{"formula": "ZrGe₄SiN₈", "sg": "R3m", "xc": "PET-OMAD-S (machine-learned potential)", "remark": "without LO-TO splitting", "highest phonon wavenumber at q = 0 (without LO–TO splitting) [1/cm]": 945}
{"formula": "Rh₅B₄", "sg": "P6₃/mmc", "case": "+2% strain applied along the [112̄0] axis", "xc": "MACE-MPA-0 (machine-learned potential)", "strain-induced change in total energy [meV/atom]": 2.028, "uniaxial stress σ (positive in tension) [GPa]": 2.960}
{"formula": "Ti₇NiSi₈", "sg": "Cm", "xc": "PBE", "remark": "doubtful: it includes the strain energy of another functional's geometry", "formation energy from the elements [eV atom⁻¹]": -0.63}
{"formula": "LaInN₂", "sg": "P4/mmm", "xc": "MACE-MPA-0 (machine-learned potential)", "volume [Å^3/atom]": 16.2}
{"formula": "tantalum mononitride", "sg": "P6₃mc", "xc": "PET-MAD-S 1.6 (machine-learned potential)", "Hill shear modulus [GPa]": 88.83, "E_Hill [GPa]": 240.3, "C11 [GPa]": 352.8, "C12 [GPa]": 213.9, "C13 [GPa]": 179.5, "C33 [GPa]": 665.6, "experiment": "TaN (ε, P-62m): Young's modulus 575.65 GPa (293 K)"}
{"formula": "B₂NP", "sg": "R3m", "xc": "SevenNet-0 (machine-learned potential)", "lowest optical phonon frequency at Γ (imaginary shown as negative) [1/cm]": 264.9}
{"formula": "PbHfTa₂Se₈", "sg": "Cm", "xc": "r2SCAN", "remark": "doubtful", "hole conductivity effective mass (directional harmonic mean) [m_0]": 1.233}
{"formula": "Ac₂ZnSn", "sg": "Fm3̄m", "case": "(001) biaxial strain, ε = -1%", "xc": "LDA", "near-Fermi-level density of states (DOS, window half-width ≈ 0.2 eV) [states/eV per atom]": 0.864, "mean Fermi velocity ⟨v_F⟩ [10⁵ m/s]": 3.639, "strain-induced change in total energy [meV/atom]": 0.777, "avg. in-plane stress (+ = tension) [GPa]": -0.398}
{"formula": "LuAP", "sg": "Imma", "xc": "PBEsol", "electron band mass [m_0]": 0.61}
{"formula": "CoPt3Si8", "sg": "R-3m", "xc": "PET-OMat-S (machine-learned potential)", "Hill shear modulus [GPa]": 23.39, "E_Hill [GPa]": 66.60, "C11 [GPa]": 186.1, "C12 [GPa]": 112.1, "C13 [GPa]": 128.5, "C33 [GPa]": 204.1}
{"formula": "Pb₃ZrTi₂O₉", "sg": "P4/mmm", "xc": "PBEsol", "unit-cell edge length a [angstrom]": 4.017, "unit cell dimension c [angstrom]": 11.93, "ρ_calc [g/cm^3]": 8.220, "average nearest-neighbor distance ⟨d_NN⟩ [angstrom]": 2.127}
{"formula": "InCuAl2O4", "sg": "P-6m2", "xc": "SevenNet-l3i5 (machine-learned potential)", "formation energy from the elements [eV atom⁻¹]": -2.08}